Calculated properties

When unstrained Ga2S3 (Cc) is measured, the band gap is 2.8 eV. According to HSE06 hybrid DFT, monoclinic Ga2S3 [Cc] (+2.4% biaxial strain in the (001) plane) has a computed lowest direct bandgap of 2.950 eV, a harmonic average of the effective mass of holes over crystal directions of 1.000 mₑ, an E(ε) − E(0) of 2.898 meV atom⁻¹ and an average in-plane stress (tensile positive) of 1.002 GPa.